DFT results

Compound & Space group & System & Functional & Remark & Result \\
\hline
TiVMoPt & F-43m & - & r2SCAN meta-GGA & - & density of states N(E) averaged over approximately E$_{F}$ ± 0.2 eV 1.059 states/eV per atom; average band velocity magnitude at E$_{F}$ 2.520 10⁵ m/s; direction-averaged Drude plasma frequency 3.766 eV; mean ρ$_{0}$ × λ over crystal directions 10.47 10⁻¹⁶ Ω m² \\
Ga$_{2}$ZnGeO$_{6}$ & R3 & - & HSE06 hybrid DFT & - & calculated bandgap 4.36 eV \\
Y4Te3S4 & C2/m & +1.2% shear strain between [100] and [010] & HSE06 hybrid DFT & - & calculated min. direct gap 2.187 eV \\
Ba$_{4}$GeP & P4/mmm & - & PBEsol+D3(BJ) & - & density of states N(E) averaged over approximately E$_{F}$ ± 0.4 eV 0.634 states/eV per atom \\
BiTeF & P3m1 & +0.8% axial strain in the [11$\bar{2}$0] direction & rVV10 & - & calculated bandgap 0.96 eV \\
B$_{4}$CO$_{4}$ & I$\bar{4}$ & - & G0W0+BSE & - & E$_{b}$ (lowest direct exciton) 0.534 eV; energy of the first bright exciton 8.001 eV; n$_{BSE}$(589 nm) 1.861 \\
Hf$_{2}$Ti$_{3}$NbN$_{6}$ & P$\bar{6}$m2 & - & PET-OMAD-S (machine-learned potential) & without LO-TO splitting & highest-frequency Γ mode without LO–TO splitting 693 1/cm \\
Nb$_{5}$W & Cmmm & - & r2SCAN meta-GGA & - & frequency of the lowest Γ-point optical mode (negative values denote imaginary frequencies) 114.7 1/cm \\
SrIn$_{2}$P$_{2}$ & P6$_{3}$/mmc & - & r2SCAN meta-GGA & doubtful & κ$_{lat}$ ⊥ c at 300 K 8.501 W m-1 K-1 \\
RbKAgP & P21/m & - & r2SCAN meta-GGA & - & E$_{form}$ -0.43 eV/atom \\
BaSr$_{2}$NiSi$_{2}$O$_{8}$ & P$\bar{3}$m1 & - & r²SCAN+rVV10 & - & cell volume per atom 12.9 Å³/atom \\
NaTlS & P3m1 & - & N12 & - & bulk modulus K 12 GPa \\
Sn$_{3}$InO & Pm$\bar{3}$m & - & SevenNet-l3i5 (machine-learned potential) & - & frequency of the lowest Γ-point optical mode (negative values denote imaginary frequencies) -237.7 1/cm \\
LaZnCu$_{4}$ & F$\bar{4}$3m & - & DFT-LDA & - & density of states N(E) averaged over approximately E$_{F}$ ± 0.2 eV 0.485 states/eV per atom \\
InAlAsSb & Pmm2 & -1.2% axial strain in the [010] direction & DFT (PBEsol) & - & strain energy per atom 0.973 meV/atom; axial stress under uniaxial loading (tensile positive) -0.921 GPa \\
WCo & Pmma & under biaxial strain of +0.75% in the (001) plane & r2SCAN meta-GGA & - & frequency of the lowest Γ-point optical mode (negative values denote imaginary frequencies) 63.98 1/cm \\